First-principles data

Within r2SCAN meta-GGA, monoclinic Cs2Pt3O8 (space group C2/m) is found to have a first-neighbor distance r(Pt–O) of 1.97 Å and a first-neighbor distance r(Cs–O) of 2.86 Å.
Within r2SCAN meta-GGA, orthorhombic Lu2Ni2Al (space group Immm) is found to have an elastic constant C44 of 28.2 GPa, an elastic constant C55 of 42.9 GPa and an elastic constant C66 of 69.4 GPa.
orthorhombic RaCa2(CO3)2F2 (space group Cmcm) was studied in HSE06 hybrid DFT, where its calculated VBM–CBM gap equals 6.83 eV.
Within r2SCAN meta-GGA, tetragonal CuAg4Au4 (space group I4/mmm) is found to have an average volume of copper atoms by Bader partitioning of 12.1 Å³, an average volume of silver atoms by Bader partitioning of 15.9 Å³ and an average volume of gold atoms by Bader partitioning of 18.8 Å³.